Relaxed structures from a DFT study of O on N's site near the interface of SiO2 on Si3N4

They can include metastable forms and reference structures, such as a clean host or a free molecule. Learned potentials proposed many of the starting structures, and made any amorphous part.

A periodic cell (H11N80O76Si97, net moment 1 μB), relaxed in r2SCAN:
264
Lattice="11.3 0 0 0 11.3 0 0.0291 0.0511 25.4063" pbc="T T T"
O 6.302 10.101 0.131
Si 6.884 8.59 0.251
Si 3.24 9.689 0.311
O 10.535 10.544 0.309
O 8.997 5.884 0.351
O 1.763 6.444 0.356
N 10.73 7.81 0.408
Si 9.634 2.228 0.672
O 5.005 5.876 0.775
N 4.178 8.308 0.827
O 11.087 2.928 0.92
N 1.699 9.208 0.887
Si 1.153 1.994 1.048
Si 6.148 4.76 1.083
N 3.787 11.103 1.08
N 8.312 3.076 1.284
Si 3.491 3.811 1.337
Si 5.524 10.882 1.28
Si 9.994 6.584 1.415
N 6.279 1.015 1.591
O 2.561 2.525 1.641
N 5.098 3.481 1.71
N 9.267 0.832 1.789
N 6.634 7.917 1.819
Si 10.632 11.101 1.878
N 11.218 5.482 1.966
Si 1.51 6.113 2.024
Si 7.784 1.568 2.065
N 0.69 0.85 2.194
N 2.716 4.976 2.307
N 7.123 5.254 2.428
Si 5.045 8.372 2.388
Si 1.317 9.155 2.606
Si 5.525 2.118 2.721
Si 8.047 3.863 2.808
N 10.993 9.732 2.835
N 5.225 10.012 2.786
N 9.164 7.091 2.89
Si 3.773 10.969 2.887
Si 7.404 6.897 2.972
H 10.271 9.033 2.976
N 1.506 7.499 3.083
N 7.085 2.512 3.4
Si 10.995 4.589 3.459
H 3.666 6.805 3.477
N 2.396 10.144 3.513
N 4.33 1.194 3.6
N 0.904 3.409 3.711
N 9.501 3.834 3.736
N 4.41 7.452 3.688
Si 0.721 1.677 3.82
Si 2.423 4.231 3.855
H 9.748 1.896 4.108
N 10.468 1.259 4.413
Si 9.682 6.713 4.545
N 11.184 5.973 4.616
N 6.835 7.389 4.574
N 3.552 3.47 4.83
N 2.465 5.588 4.814
Si 1.4 6.844 4.778
N 1.972 1.119 4.867
Si 3.548 1.826 5.057
N 8.446 5.561 5.091
Si 1.896 10.7 5.108
H 7.436 2.429 5.221
Si 5.248 7.184 5.172
Si 9.027 4.025 5.47
N 0.324 10.413 5.663
Si 10.277 0.315 5.775
N 9.289 7.781 5.842
Si 7.797 6.852 5.923
N 8.092 2.693 5.962
N 4.912 5.655 5.992
Si 3.409 4.8 6.072
N 1.845 7.707 6.21
N 3.075 10.139 6.24
N 8.918 10.685 6.268
H 10.848 5.016 6.411
H 5.544 10.666 6.417
N 4.166 1.533 6.639
N 5.065 8.268 6.552
N 10.15 4.333 6.676
Si 3.357 8.517 6.802
Si 9.3 9.092 6.897
Si 4.282 11.146 6.971
N 10.739 0.871 7.296
N 2.213 5.188 7.397
Si 5.807 5.268 7.42
N 7.022 6.568 7.399
Si 0.361 10.658 7.375
Si 7.468 2.49 7.561
N 6.119 3.569 7.651
N 7.703 9.167 7.745
Si 1.807 6.799 7.754
Si 7.979 10.906 7.753
N 6.804 0.874 7.896
Si 6.333 8.142 7.856
Si 4.562 2.731 7.954
N 10.761 9.309 7.952
N 1.627 0.228 8.149
N 0.537 3.178 8.298
Si 10.221 3.817 8.271
N 3.154 7.699 8.33
Si 0.521 1.514 8.414
N 8.926 2.715 8.519
Si 1.901 4.095 8.659
N 4.212 10.876 8.695
N 4.92 5.559 8.847
N 3.174 3.083 8.909
N 0.564 6.984 8.963
Si 5.646 0.456 9.214
N 8.872 11.178 9.2
Si 0.231 8.636 9.313
Si 4.294 7.023 9.44
Si 2.598 10.991 9.44
N 5.607 8.17 9.462
Si 9.402 1.475 9.607
N 5.084 1.948 9.65
N 10.181 4.898 9.603
H 5.293 4.997 9.605
N 1.69 9.571 9.879
N 11.085 1.269 9.98
H 9.325 4.885 10.138
N 1.659 4.85 10.203
Si 0.212 5.772 10.221
N 6.432 10.708 10.296
Si 3.57 2.314 10.404
N 2.421 0.993 10.691
Si 8.026 11.206 10.68
Si 5.839 9.189 10.828
N 10.889 8.724 10.903
N 8.429 1.603 10.997
N 3.843 6.511 11.035
H 8.775 7.095 11.05
Si 0.659 0.875 11.378
Si 2.899 5.035 11.362
Si 1.166 9.238 11.476
N 3.656 3.496 11.719
Si 9.955 7.583 11.776
N 11.136 6.285 11.859
O 7.012 8.778 11.92
N 4.443 9.208 11.913
N 8.685 10.774 12.237
Si 3.748 7.662 12.312
N 0.936 10.695 12.299
N 2.021 8.035 12.417
Si 9.072 1.183 12.502
N 10.774 1.611 12.606
O 2.215 5.438 12.799
O 5.614 4.766 12.924
Si 1.13 6.635 12.944
Si 7.413 9.964 13.001
N 6.068 11.092 13.051
Si 4.529 3.565 13.243
N 9.606 8.206 13.333
Si 4.587 10.274 13.319
H 10.155 9.042 13.514
O 5.414 2.278 13.609
O 3.246 11.164 13.554
O 8.043 1.644 13.703
N 4.651 7.077 13.753
Si 1.685 10.77 13.82
Si 6.006 5.989 13.907
O 7.456 6.779 13.904
Si 6.501 1.17 13.973
Si 0.111 1.909 14.136
O 1.215 3.082 14.17
O 0.813 6.896 14.529
Si 8.406 7.978 14.525
O 3.612 3.777 14.62
O 0.889 0.58 14.655
O 1.511 9.447 14.705
N 7.552 9.469 14.655
N 4.827 9.569 14.908
O 10.274 2.248 15.217
Si 4.506 7.936 15.246
O 6.186 5.183 15.32
Si 2.258 3.306 15.4
O 6.374 0.556 15.493
Si 1.52 8.031 15.461
Si 6.267 10.213 15.632
O 3.039 7.634 15.841
O 9.111 7.8 15.972
O 2.441 1.89 16.238
O 5.617 7.417 16.344
O 1.516 4.365 16.445
Si 6.326 5.989 16.709
Si 10.247 2.02 16.807
O 10.492 5.795 16.806
O 0.808 8.244 16.893
O 8.756 1.557 17.158
Si 9.299 6.801 17.221
O 6.152 9.97 17.249
O 0.09 0.986 17.273
O 7.822 6.115 17.332
Si 1.698 0.916 17.356
Si 0.205 4.678 17.387
O 1.972 10.59 17.48
O 10.577 3.38 17.587
O 5.49 5.137 17.764
Si 1.213 9.272 18.089
O 4.705 2.789 18.374
Si 7.988 1.78 18.549
O 7.3 3.249 18.621
Si 5.836 10.772 18.622
O 6.843 0.701 18.727
O 2.269 1.587 18.726
Si 5.821 3.909 18.739
O 9.68 7.505 18.651
O 11.092 9.724 18.736
O 4.381 0.164 18.783
O 0.603 5.144 18.876
Si 3.832 1.652 19.128
O 2.087 8.421 19.197
Si 9.985 8.843 19.527
O 9.078 1.461 19.699
O 8.567 9.573 19.772
O 6.034 9.832 19.94
O 5.728 4.601 20.197
O 3.833 6.558 20.167
Si 0.724 4.985 20.473
Si 2.505 7.466 20.452
O 3.915 2.133 20.674
O 1.813 3.811 20.715
O 1.318 6.441 20.934
Si 7.375 9.832 20.852
O 10.614 8.724 21.037
Si 4.825 5.618 21.063
Si 8.982 0.968 21.235
O 10.637 4.555 21.263
Si 3.116 3.265 21.496
O 7.678 11.31 21.502
O 10.253 0.044 21.633
O 2.906 8.419 21.718
O 8.956 2.396 22.012
O 3.946 4.585 21.969
O 5.76 6.543 21.98
O 7.28 8.697 22.01
Si 10.839 9.923 22.13
Si 10.029 3.548 22.424
O 1.119 10.2 22.402
O 2.66 2.507 22.827
Si 6.811 7.388 22.863
O 11.28 2.678 22.953
Si 2.21 9.152 22.962
O 8.084 6.457 23.258
O 10.14 9.396 23.488
Si 1.376 2.917 23.678
O 9.338 4.313 23.678
O 1.386 4.628 23.804
O 1.333 8.045 23.807
O 3.626 6.565 24.059
O 3.23 9.776 24.065
Si 8.328 5.338 24.422
N 6.121 7.759 24.39
Si 2.555 5.455 24.539
H 9.543 1.807 24.7
O 1.483 1.847 24.885
O 6.922 4.733 25.004
Si 9.964 9.238 25.079
O 3.348 4.231 25.187
Si 4.736 7.143 25.152
Si 1.056 8.012 25.38
O 8.457 8.85 25.365

A periodic cell (H11N80O76Si97, charge +1), relaxed in r2SCAN:
264
Lattice="11.3 0 0 0 11.3 0 0.0291 0.0511 25.4063" pbc="T T T"
Si 1.039 8.006 -0.002
O 6.294 10.142 0.127
Si 6.853 8.62 0.241
Si 3.218 9.762 0.31
O 10.475 10.59 0.31
O 9.011 5.912 0.361
O 1.812 6.651 0.428
N 10.715 7.88 0.414
Si 9.63 2.263 0.652
O 11.109 2.936 0.822
O 4.973 5.902 0.805
N 4.155 8.362 0.82
N 1.667 9.339 0.875
Si 1.158 1.99 1.003
Si 6.146 4.808 1.106
N 3.797 11.168 1.083
Si 3.547 3.844 1.189
N 8.321 3.125 1.275
Si 5.528 10.93 1.28
Si 10.022 6.633 1.405
O 2.577 2.579 1.485
N 6.289 1.056 1.61
N 9.284 0.898 1.812
N 5.112 3.533 1.751
N 6.622 7.962 1.821
Si 1.55 6.184 1.943
Si 10.629 11.141 1.871
N 11.244 5.53 1.955
Si 7.795 1.619 2.067
N 0.695 0.898 2.198
N 2.74 4.979 2.192
N 7.136 5.301 2.431
Si 5.031 8.426 2.381
Si 1.314 9.227 2.581
Si 5.54 2.172 2.731
Si 8.069 3.912 2.799
N 10.989 9.794 2.85
N 5.22 10.065 2.79
N 9.17 7.121 2.893
Si 3.774 11.035 2.883
Si 7.412 6.942 2.958
H 10.277 9.081 2.972
N 1.492 7.573 3.066
N 7.105 2.564 3.405
Si 11.022 4.628 3.418
H 3.635 6.901 3.495
N 2.401 10.205 3.508
N 4.317 1.278 3.616
N 0.933 3.435 3.657
N 9.533 3.861 3.714
Si 2.446 4.253 3.744
N 4.418 7.503 3.695
Si 0.73 1.711 3.814
H 9.738 1.857 4.071
N 10.49 1.3 4.442
Si 9.684 6.718 4.534
N 2.457 5.675 4.644
N 11.192 5.994 4.613
N 6.848 7.389 4.581
Si 1.371 6.923 4.704
N 1.972 1.157 4.896
N 3.473 3.537 4.92
Si 3.539 1.876 5.093
N 8.462 5.551 5.102
Si 1.908 10.729 5.101
H 7.438 2.467 5.202
Si 5.264 7.219 5.164
Si 9.066 4.019 5.446
N 0.343 10.412 5.663
Si 10.299 0.316 5.774
N 9.294 7.772 5.847
Si 3.32 4.989 5.907
Si 7.81 6.84 5.923
N 8.095 2.711 5.952
N 4.877 5.672 6.007
N 1.882 7.686 6.191
N 3.087 10.145 6.232
N 8.937 10.681 6.263
H 10.911 4.971 6.362
H 5.565 10.69 6.392
N 10.212 4.293 6.641
N 5.084 8.283 6.555
N 4.185 1.547 6.67
Si 3.373 8.524 6.793
Si 9.315 9.083 6.891
Si 4.297 11.139 6.958
N 10.755 0.856 7.306
N 2.286 5.156 7.324
Si 5.801 5.27 7.425
N 7.017 6.551 7.392
Si 0.374 10.641 7.374
Si 7.49 2.49 7.543
N 6.081 3.544 7.636
Si 1.843 6.783 7.724
N 7.716 9.159 7.741
Si 8 10.897 7.743
N 6.815 0.87 7.91
Si 6.348 8.136 7.856
N 10.78 9.287 7.946
N 1.648 0.204 8.147
Si 4.694 2.553 8.084
Si 10.274 3.793 8.238
N 0.608 3.155 8.269
N 3.179 7.68 8.316
Si 0.549 1.493 8.411
N 8.946 2.715 8.502
Si 1.981 4.064 8.612
N 4.235 10.845 8.686
N 4.91 5.54 8.845
N 3.286 3.089 8.878
N 0.596 6.947 8.926
Si 5.683 0.37 9.234
N 8.896 11.168 9.185
Si 0.255 8.601 9.298
Si 4.309 7.014 9.444
Si 2.614 10.962 9.435
N 5.629 8.145 9.465
Si 9.418 1.468 9.592
N 10.237 4.856 9.583
H 5.289 4.981 9.602
N 5.118 1.861 9.706
N 1.711 9.542 9.873
N 11.102 1.274 9.974
N 1.734 4.84 10.146
H 9.393 4.815 10.136
Si 0.262 5.738 10.195
N 6.483 10.644 10.298
Si 3.586 2.295 10.416
N 2.432 0.99 10.672
Si 8.069 11.174 10.675
Si 5.877 9.136 10.847
N 10.912 8.68 10.89
N 8.445 1.578 10.984
N 3.88 6.498 11.044
H 8.801 7.04 11.036
Si 2.941 5.023 11.348
Si 0.662 0.865 11.378
Si 1.181 9.213 11.47
N 3.686 3.478 11.713
N 11.177 6.246 11.834
Si 9.978 7.532 11.764
O 7.049 8.733 11.937
N 4.475 9.178 11.92
N 8.716 10.752 12.236
Si 3.771 7.642 12.329
N 0.95 10.679 12.283
N 2.041 8.014 12.412
Si 9.087 1.17 12.495
N 10.787 1.6 12.606
O 2.24 5.408 12.779
Si 1.157 6.607 12.935
O 5.615 4.736 12.986
Si 7.445 9.936 13.002
N 6.095 11.064 13.041
Si 4.53 3.531 13.263
N 9.612 8.141 13.327
Si 4.612 10.254 13.32
H 10.181 8.96 13.527
O 3.26 11.133 13.539
O 5.408 2.236 13.605
O 8.051 1.638 13.683
N 4.649 7.06 13.785
Si 1.696 10.753 13.81
Si 6.518 1.147 13.963
Si 5.988 5.957 13.977
O 7.448 6.727 13.979
Si 0.107 1.895 14.146
O 1.178 3.098 14.206
O 0.841 6.87 14.52
Si 8.418 7.94 14.538
O 0.913 0.575 14.642
O 3.599 3.729 14.628
O 1.5 9.432 14.693
N 7.577 9.443 14.653
N 4.848 9.563 14.914
O 10.252 2.198 15.221
Si 4.508 7.94 15.27
Si 2.24 3.302 15.423
O 6.11 5.169 15.414
O 6.407 0.538 15.483
Si 1.519 8.02 15.46
Si 6.299 10.197 15.628
O 3.039 7.65 15.863
O 9.134 7.799 15.983
O 2.385 1.888 16.271
O 5.613 7.434 16.383
O 1.552 4.397 16.464
Si 10.221 2.029 16.818
O 10.501 5.795 16.821
Si 6.314 6.011 16.775
O 0.791 8.228 16.885
O 8.7 1.688 17.183
Si 9.31 6.803 17.236
O 6.192 9.966 17.246
O 0.028 0.954 17.29
O 7.833 6.115 17.337
Si 1.637 0.896 17.371
Si 0.23 4.693 17.394
O 1.935 10.577 17.49
O 10.634 3.375 17.581
O 5.509 5.242 17.929
Si 1.174 9.255 18.089
O 4.641 2.817 18.297
Si 7.941 1.836 18.588
Si 5.835 10.783 18.597
O 4.367 0.169 18.702
O 6.81 0.736 18.718
O 2.228 1.567 18.744
O 9.676 7.494 18.677
O 11.054 9.718 18.723
O 7.215 3.288 18.757
Si 5.724 3.917 18.799
O 0.606 5.156 18.895
Si 3.811 1.645 19.052
O 2.034 8.392 19.211
Si 9.963 8.845 19.545
O 9.037 1.489 19.717
O 8.534 9.554 19.786
O 6.002 9.857 19.926
O 5.424 4.448 20.319
O 3.713 6.508 20.318
Si 0.688 5.001 20.489
Si 2.406 7.497 20.517
O 3.949 2.135 20.611
O 1.859 3.872 20.706
Si 7.334 9.83 20.853
O 1.231 6.456 20.995
O 10.615 8.76 21.045
Si 8.934 0.98 21.248
Si 4.74 5.614 21.167
O 10.633 4.508 21.273
Si 3.035 3.118 21.463
O 7.641 11.305 21.506
O 10.222 0.078 21.617
O 2.848 8.475 21.735
O 8.891 2.407 22.031
O 5.756 6.458 22.035
O 7.195 8.678 21.991
Si 10.824 9.97 22.135
O 3.822 4.535 22.251
Si 9.985 3.535 22.448
O 1.1 10.291 22.388
O 2.559 2.243 22.696
Si 6.782 7.394 22.902
O 11.218 2.639 22.976
Si 2.174 9.239 22.986
O 8.074 6.49 23.276
O 10.106 9.456 23.481
Si 1.349 2.737 23.646
O 9.319 4.337 23.684
O 1.638 4.397 23.751
Si 3.164 4.952 23.834
O 1.293 8.161 23.817
O 3.682 6.468 24
O 3.231 9.854 24.059
Si 8.328 5.373 24.445
N 6.065 7.772 24.403
H 9.478 1.815 24.697
O 1.46 1.684 24.854
O 3.767 4.016 24.973
O 6.907 4.789 25.016
Si 9.937 9.27 25.074
Si 4.666 7.149 25.17
O 8.42 8.857 25.312

A periodic cell (H11N80O76Si97, charge +1), relaxed in r2SCAN:
264
Lattice="11.3 0 0 0 11.3 0 0.0291 0.0511 25.4063" pbc="T T T"
O 6.296 10.135 0.14
Si 6.874 8.622 0.253
Si 3.229 9.726 0.302
O 10.515 10.573 0.309
O 8.989 5.896 0.351
O 1.762 6.47 0.354
N 10.724 7.836 0.409
Si 9.619 2.257 0.669
O 4.987 5.913 0.788
N 4.165 8.347 0.836
O 11.07 2.954 0.936
N 1.684 9.246 0.87
Si 1.136 2.018 1.05
Si 6.13 4.795 1.079
N 3.772 11.142 1.08
N 8.293 3.102 1.279
Si 3.481 3.826 1.315
Si 5.509 10.917 1.28
Si 9.985 6.607 1.403
N 6.259 1.048 1.602
O 2.549 2.546 1.644
N 5.082 3.515 1.719
N 9.252 0.863 1.798
N 6.62 7.96 1.832
Si 10.611 11.128 1.873
N 11.213 5.506 1.96
Si 1.504 6.138 2.009
Si 7.769 1.598 2.064
N 0.673 0.875 2.203
N 2.701 4.98 2.296
N 7.108 5.282 2.425
Si 5.032 8.42 2.394
Si 1.298 9.202 2.58
Si 5.515 2.156 2.724
Si 8.034 3.892 2.799
N 10.974 9.763 2.834
N 5.207 10.062 2.798
N 9.15 7.102 2.888
Si 3.755 11.022 2.884
Si 7.389 6.921 2.96
H 10.26 9.051 2.953
N 1.479 7.545 3.057
N 7.073 2.546 3.404
Si 10.98 4.604 3.437
H 3.628 6.886 3.488
N 2.381 10.181 3.503
N 4.299 1.268 3.622
N 0.886 3.421 3.711
N 9.495 3.843 3.721
N 4.402 7.494 3.702
Si 0.705 1.686 3.827
Si 2.387 4.24 3.836
H 9.717 1.856 4.089
N 10.46 1.268 4.433
Si 9.659 6.713 4.535
N 11.168 5.991 4.608
N 6.829 7.378 4.582
N 2.427 5.669 4.709
Si 1.346 6.913 4.735
N 1.957 1.137 4.894
N 3.44 3.523 4.969
Si 3.523 1.858 5.106
N 8.441 5.547 5.101
Si 1.892 10.709 5.102
H 7.413 2.454 5.209
Si 5.248 7.207 5.173
Si 9.035 4.013 5.456
N 0.325 10.396 5.659
Si 10.278 0.298 5.776
N 9.277 7.768 5.845
Si 7.793 6.836 5.927
N 8.072 2.7 5.956
Si 3.311 4.984 5.955
N 4.871 5.658 6.017
N 1.852 7.694 6.207
N 3.08 10.134 6.225
N 8.918 10.669 6.268
H 10.87 4.984 6.377
H 5.556 10.675 6.391
N 10.181 4.293 6.648
N 5.071 8.271 6.561
N 4.176 1.53 6.675
Si 3.36 8.517 6.802
Si 9.299 9.075 6.898
Si 4.291 11.124 6.96
N 10.743 0.847 7.299
N 2.274 5.159 7.357
Si 5.796 5.259 7.437
N 7.009 6.541 7.398
Si 0.36 10.631 7.373
Si 7.474 2.476 7.551
N 6.068 3.533 7.642
Si 1.823 6.784 7.745
N 7.703 9.148 7.747
Si 7.985 10.887 7.753
N 6.799 0.858 7.911
Si 6.336 8.126 7.867
N 10.764 9.278 7.946
N 1.636 0.197 8.139
Si 4.678 2.543 8.09
Si 10.256 3.785 8.245
N 0.59 3.148 8.263
N 3.166 7.677 8.321
Si 0.535 1.484 8.409
N 8.932 2.703 8.502
Si 1.959 4.055 8.63
N 4.222 10.832 8.685
N 4.901 5.534 8.849
N 3.269 3.081 8.878
N 0.577 6.943 8.938
Si 5.667 0.36 9.237
N 8.883 11.161 9.19
Si 0.238 8.6 9.305
Si 4.297 7.007 9.449
Si 2.599 10.957 9.434
N 5.618 8.137 9.47
Si 9.406 1.46 9.6
N 10.219 4.848 9.588
H 5.267 4.971 9.611
N 5.102 1.851 9.706
N 1.695 9.537 9.868
N 11.091 1.263 9.97
H 9.369 4.82 10.133
N 1.709 4.825 10.16
Si 0.242 5.731 10.208
N 6.472 10.637 10.295
Si 3.571 2.29 10.42
N 2.418 0.984 10.665
Si 8.056 11.17 10.683
N 10.898 8.682 10.892
Si 5.864 9.134 10.853
N 8.435 1.574 10.989
N 3.858 6.491 11.038
H 8.789 7.045 11.041
Si 0.65 0.858 11.379
Si 2.923 5.016 11.355
Si 1.171 9.208 11.471
N 3.675 3.474 11.71
N 11.16 6.246 11.839
Si 9.965 7.538 11.771
O 7.038 8.737 11.938
N 4.459 9.18 11.912
N 8.706 10.749 12.238
Si 3.759 7.64 12.323
N 0.947 10.675 12.28
N 2.029 8.007 12.403
Si 9.081 1.165 12.502
N 10.783 1.596 12.599
O 2.223 5.405 12.782
O 5.615 4.746 12.928
Si 1.144 6.606 12.939
Si 7.433 9.938 13.01
N 6.086 11.067 13.036
Si 4.539 3.541 13.253
N 9.614 8.162 13.327
Si 4.604 10.253 13.319
H 10.186 8.978 13.524
O 3.258 11.141 13.528
O 5.419 2.247 13.595
O 8.049 1.628 13.693
N 4.652 7.055 13.758
Si 1.698 10.75 13.808
Si 6.008 5.965 13.92
O 7.458 6.752 13.912
Si 6.51 1.145 13.967
Si 0.12 1.894 14.135
O 1.218 3.071 14.168
O 0.83 6.874 14.52
Si 8.415 7.948 14.53
O 0.902 0.562 14.636
O 3.614 3.753 14.616
O 1.522 9.423 14.682
N 7.566 9.446 14.659
N 4.84 9.551 14.903
O 10.274 2.221 15.207
O 6.179 5.161 15.332
Si 4.512 7.921 15.251
Si 2.258 3.291 15.406
O 6.384 0.533 15.482
Si 1.527 8.015 15.46
Si 6.278 10.191 15.639
O 3.045 7.622 15.843
O 9.125 7.783 15.971
O 2.436 1.875 16.237
O 5.632 7.406 16.338
O 1.527 4.359 16.442
Si 6.332 5.975 16.717
Si 10.247 2.009 16.803
O 10.503 5.788 16.808
O 0.806 8.239 16.882
O 8.75 1.566 17.151
Si 9.308 6.788 17.227
O 0.086 0.969 17.264
O 7.832 6.1 17.327
O 6.146 9.96 17.252
Si 1.693 0.905 17.361
Si 0.216 4.67 17.387
O 1.971 10.581 17.476
O 10.59 3.369 17.575
O 5.489 5.144 17.78
Si 1.209 9.265 18.084
O 4.694 2.796 18.384
Si 7.982 1.784 18.545
O 7.291 3.251 18.626
Si 5.829 10.774 18.622
O 6.841 0.699 18.714
O 2.26 1.584 18.728
O 9.679 7.498 18.656
O 11.086 9.717 18.728
O 4.376 0.169 18.782
Si 5.813 3.911 18.753
O 0.609 5.135 18.877
Si 3.823 1.654 19.134
O 2.082 8.414 19.19
Si 9.98 8.841 19.527
O 9.074 1.467 19.693
O 8.561 9.569 19.772
O 6.027 9.837 19.94
O 5.721 4.601 20.213
O 3.83 6.56 20.175
Si 0.718 4.99 20.475
Si 2.5 7.468 20.45
O 3.902 2.134 20.682
O 1.801 3.813 20.73
Si 7.369 9.84 20.849
O 1.312 6.445 20.936
O 10.612 8.735 21.039
Si 4.818 5.622 21.074
Si 8.973 0.979 21.229
O 10.626 4.568 21.263
Si 3.108 3.268 21.503
O 7.672 11.318 21.496
O 10.246 0.059 21.632
O 2.899 8.432 21.712
O 8.944 2.407 22.007
O 3.934 4.591 21.982
O 5.748 6.549 21.997
O 7.267 8.713 22.015
Si 10.833 9.939 22.124
Si 10.012 3.561 22.418
O 1.112 10.219 22.402
O 2.65 2.516 22.839
Si 6.798 7.407 22.866
O 11.261 2.695 22.962
Si 2.207 9.171 22.951
O 8.074 6.484 23.267
O 10.134 9.413 23.488
Si 1.361 2.932 23.674
O 9.316 4.324 23.676
O 1.375 4.645 23.81
O 1.33 8.062 23.8
O 3.621 6.596 24.061
O 3.227 9.797 24.059
Si 8.315 5.356 24.417
N 6.111 7.788 24.398
Si 2.554 5.475 24.521
H 9.538 1.827 24.702
O 1.462 1.869 24.892
O 6.903 4.763 25.006
Si 9.953 9.263 25.074
O 3.354 4.253 25.171
Si 4.723 7.178 25.157
Si 1.048 8.037 25.369
O 8.45 8.871 25.381
